Calculated properties

Within PET-OMat-S (machine-learned potential), the (001) facet of MgSc<sub>3</sub>In (No. 63) (7.0-Å-thick slab) is found to have a surface energy of 1.0 J m-2. Within B3LYP, CdHgSSe (No. 8) is found to have a computed electronic band gap of 1.1 eV.